r2SCAN gives Ba5Dy8Zn4O21 (I4/m) an rms displacement of O along c at 298 K of 0.084 angstrom and an rms displacement of O perpendicular to c at 298 K of 0.084 angstrom. r2SCAN predicts that YMgGaS4 (Imma) (remark: without LO-TO splitting) has a maximum zone-center phonon frequency (no LO-TO splitting) of 370 cm⁻¹. HSE06 with spin–orbit coupling predicts that CB electrons in rubidium hexafluorotitanate(IV) (Rb2TiF6) (P63mc) (remark: The electrons are so heavy that they may hop rather than move in bands, which the calculation assumes) has a 600 K Seebeck coefficient when doped to 1e+18 carriers per cubic centimeter of -912 μV/K, a 600 K Seebeck coefficient when doped to 1e+19 carriers per cubic centimeter of -713 μV/K, a 600 K Seebeck coefficient when doped to 1e+20 carriers per cubic centimeter of -514 μV/K and a 600 K Seebeck coefficient when doped to 1e+21 carriers per cubic centimeter of -314 μV/K. r²SCAN with spin–orbit coupling predicts that hole carriers in indium metaphosphate (InP3O9) (Cc) (remark: The holes are so heavy that they may hop rather than move in bands, which the calculation assumes) has a maximum PF/τ at 300 K of 4.8 ×10¹⁰ W/(m K² s), a maximum PF/τ at 600 K of 5.4 ×10¹⁰ W/(m K² s) and a maximum PF/τ at 900 K of 5.4 ×10¹⁰ W/(m K² s). r²SCAN+rVV10 and HSE06 predicts that C16H12NiO12 (P-1) has a static dielectric constant ε_0 of 4.3. r2SCAN gives YSc4O (Cmcm) a Drude plasma frequency of 2.3 eV, a v_F,rms of 0.22 ×10⁶ m/s, a density of states at the Fermi level for both spins of 0.84 per eV per atom, a λ of 0.45, a transport electron-phonon coupling constant of 0.50 and a phonon energy at which the cumulative transport electron-phonon coupling reaches half its total of 16 meV. r2SCAN gives LaTeF (P-6m2) (remark: signs depend on the cell's orientation) a r22 (electronic contribution) of -4.92 pm/V. HSE06 with spin–orbit coupling gives Ca2Ir2Si (C2/c) a 300 K conductivity-to-relaxation-time ratio (undoped) of 130 ×10¹⁸ per Ω m s, a 600 K conductivity-to-relaxation-time ratio (undoped) of 120 ×10¹⁸ per Ω m s and a 900 K conductivity-to-relaxation-time ratio (undoped) of 120 ×10¹⁸ per Ω m s. HSE06 predicts that potassium aluminum hydroxycarbonate (KAl(CO3)(OH)2) (Cmcm) has an electronic contribution to the dielectric constant of 2.36, a refractive index n of 1.53, a birefringence Δn of 0.130, a below-gap reflectance of 0.045 and an electronic polarizability volume of 7.86 Å³ per formula unit. Experiment gives KAl(CO3)(OH)2 (Cmcm) a refractive index of 1.544 (at 589 nm, greatest principal value). r2SCAN gives SrAg2SnS4 (I222) (remark: signs depend on the cell's orientation) a r52 (electronic contribution) of -0.58 pm/V, a r41 (electronic contribution) of -0.61 pm/V and a r63 (electronic contribution) of -0.49 pm/V. r2SCAN gives CaAgSb (Pnma) (temp. 300 K) a cubic-to-harmonic force ratio in percent at classical thermal displacements of 23, a percent 4-phonon contribution to τ⁻¹ of heat-carrying phonons of 26 and a percentage of lattice thermal conductivity from wave-like tunnelling of 22. HSE06 predicts that BaAg(CO3)2 (C2/c) has an electronic contribution to the dielectric constant of 4.64, a refractive index n of 2.15, a birefringence Δn of 0.840, a below-gap reflectance of 0.134 and an electronic polarizability volume of 16.9 Å³ per formula unit. HSE06 with spin–orbit coupling predicts that hole carriers in barium tin tetrafluoride (BaSnF4) (P4/nmm) has a 900 K Seebeck coefficient when doped to 1e+18 carriers per cubic centimeter of 818 μV/K, a 900 K Seebeck coefficient when doped to 1e+19 carriers per cubic centimeter of 619 μV/K, a 900 K Seebeck coefficient when doped to 1e+20 carriers per cubic centimeter of 421 μV/K and a 900 K Seebeck coefficient when doped to 1e+21 carriers per cubic centimeter of 221 μV/K. r²SCAN+U+rVV10 and HSE06 predicts that caesium manganese bromide (CsMnBr3) (P63/mmc) has an electronic contribution to the dielectric constant of 3.25, an ionic dielectric constant of 4.14, a refractive index n of 1.80, a birefringence Δn of 0.050, a below-gap reflectance of 0.082 and an electronic polarizability volume of 16.3 Å³ per formula unit. r²SCAN+U gives BaLa4Cu4FeO13 (P4/m) a square root of the per-axis mean-square displacement (MSD) of Ba at 298 K of 0.094 angstrom, a square root of the per-axis mean-square displacement (MSD) of La at 298 K of 0.075 angstrom, a square root of the per-axis mean-square displacement (MSD) of Cu at 298 K of 0.069 angstrom, a square root of the per-axis mean-square displacement (MSD) of Fe at 298 K of 0.061 angstrom and a square root of the per-axis mean-square displacement (MSD) of O at 298 K of 0.092 angstrom. r²SCAN+rVV10 predicts that Bi3AlS6 (Cmc21) (remark: without LO-TO splitting) has a maximum zone-center phonon frequency (no LO-TO splitting) of 461 cm⁻¹. r²SCAN+U predicts that Ca2MnTaO6 (P-1) (remark: has imaginary modes) has a softest phonon mode frequency (negative if unstable) of -111 cm⁻¹ and a max. phonon frequency of 840 cm⁻¹. HSE06 gives Zn3ScAlO6 (R3m) an electronic contribution to the dielectric constant of 3.54, a refractive index n of 1.88, a birefringence Δn of 0.028, a below-gap reflectance of 0.094 and an electronic polarizability volume of 13.4 Å³ per formula unit. HSE06 with spin–orbit coupling gives hole carriers in perovskite sodium magnesium hydride a 900 K Seebeck coefficient when doped to 1e+18 carriers per cubic centimeter of 724 μV/K, a 900 K Seebeck coefficient when doped to 1e+19 carriers per cubic centimeter of 526 μV/K, a 900 K Seebeck coefficient when doped to 1e+20 carriers per cubic centimeter of 334 μV/K and a 900 K Seebeck coefficient when doped to 1e+21 carriers per cubic centimeter of 172 μV/K. r2SCAN predicts that CsAs4F13 (I-4) has an ordinary index of refraction n_o (E ⊥ c) of 1.501 and a n_c of 1.520. r2SCAN predicts that CaBi4O9 (P2/c) has an RMS atomic displacement (O, a axis, 298 K) of 0.107 angstrom, a u_rms(O) along b at 298 K of 0.095 angstrom and an rms displacement of O along c at 298 K of 0.100 angstrom. r²SCAN+U predicts that CaTaWO6 (P42nm) (temp. 300 K) has a lattice thermal conductivity κ_L of 6.6 W/(m K), a κ_lat without phonon-isotope scattering of 6.6 W/(m K), a phonon thermal conductivity for a grain size of 100 nm of 4.5 W/(m K), a thermal diffusivity α (lattice only) of 2.6 mm²/s, a volumetric specific heat at constant volume of 2.53 MJ/(m³ K) and a heat-capacity-weighted anharmonic linewidth (% of frequency) of 2.5. r2SCAN predicts that MnCo5Ga4 (P4/mmm) has a F_vib(50 K) of 37 meV per atom, a F_vib(100 K) of 35 meV per atom, a F_vib(200 K) of 21 meV per atom, a F_vib(298 K) of -3 meV per atom, a F_vib(600 K) of -119 meV per atom and a F_vib(1000 K) of -332 meV per atom. HSE06 with spin–orbit coupling gives CB electrons in baria (BaO) (P63/mmc) a 600 K Seebeck coefficient when doped to 1e+18 carriers per cubic centimeter of -492 μV/K, a 600 K Seebeck coefficient when doped to 1e+19 carriers per cubic centimeter of -299 μV/K, a 600 K Seebeck coefficient when doped to 1e+20 carriers per cubic centimeter of -149 μV/K and a 600 K Seebeck coefficient when doped to 1e+21 carriers per cubic centimeter of -67 μV/K. HSE06 with spin–orbit coupling predicts that CB electrons in double perovskite cesium sodium yttrium fluoride has a 300 K Seebeck coefficient when doped to 1e+18 carriers per cubic centimeter of -392 μV/K, a 300 K Seebeck coefficient when doped to 1e+19 carriers per cubic centimeter of -202 μV/K and a 300 K Seebeck coefficient when doped to 1e+20 carriers per cubic centimeter of -63 μV/K. r2SCAN predicts that Mo5As4 (I4/m) has a (1/ρ)(dρ/dT) at 300 K of 0.37 % per K, a 77 K resistivity of 6.1 micro-ohm cm, a ρ_wire (8 nm, 300 K, best of three axes) of 31 micro-ohm cm, a current-weighted MFP at 300 K of 4.6 nm, a Drude relaxation time at 300 K of 9.4 fs and an electronic thermal conductivity from the Wiedemann–Franz law at 300 K of 16 W/(m K). r²SCAN+U predicts that TiTa3O6 (R-3) (temp. 600 K) has a lattice thermal conductivity κ_L of 5.0 W/(m K), a κ_lat without phonon-isotope scattering of 5.0 W/(m K), a phonon thermal conductivity for a grain size of 100 nm of 3.1 W/(m K), a thermal diffusivity α (lattice only) of 1.7 mm²/s, a volumetric specific heat at constant volume of 2.96 MJ/(m³ K) and a heat-capacity-weighted anharmonic linewidth (% of frequency) of 2.5. r²SCAN with spin–orbit coupling predicts that hole carriers in monoclinic sodium metathioantimonite (C2/c) has a 300 K Seebeck coefficient when doped to 1e+18 carriers per cubic centimeter of 388 μV/K, a 300 K Seebeck coefficient when doped to 1e+19 carriers per cubic centimeter of 200 μV/K, a 300 K Seebeck coefficient when doped to 1e+20 carriers per cubic centimeter of 66 μV/K and a 300 K Seebeck coefficient when doped to 1e+21 carriers per cubic centimeter of 33 μV/K. r²SCAN with spin–orbit coupling gives hole carriers in AgAl(SO4)2 (C2/m) (remark: The holes are so heavy that they may hop rather than move in bands, which the calculation assumes) a 900 K Seebeck coefficient when doped to 1e+18 carriers per cubic centimeter of 815 μV/K, a 900 K Seebeck coefficient when doped to 1e+19 carriers per cubic centimeter of 617 μV/K, a 900 K Seebeck coefficient when doped to 1e+20 carriers per cubic centimeter of 418 μV/K and a 900 K Seebeck coefficient when doped to 1e+21 carriers per cubic centimeter of 216 μV/K. r²SCAN+rVV10 predicts that Mn2TiTe6 (C2/m) has a square root of the per-axis mean-square displacement (MSD) of Mn at 0 K of 0.047 angstrom, a square root of the per-axis mean-square displacement (MSD) of Ti at 0 K of 0.056 angstrom and a square root of the per-axis mean-square displacement (MSD) of Te at 0 K of 0.042 angstrom. r²SCAN and r²SCAN+rVV10 gives CsErCdTe3 (Cmcm) a highest polar longitudinal optical phonon frequency of 176 cm⁻¹. HSE06 with spin–orbit coupling predicts that hole carriers in Gd2S3-type yttrium sesquioxide (Pnma) has a 600 K Seebeck coefficient when doped to 1e+18 carriers per cubic centimeter of 793 μV/K, a 600 K Seebeck coefficient when doped to 1e+19 carriers per cubic centimeter of 595 μV/K, a 600 K Seebeck coefficient when doped to 1e+20 carriers per cubic centimeter of 397 μV/K and a 600 K Seebeck coefficient when doped to 1e+21 carriers per cubic centimeter of 202 μV/K.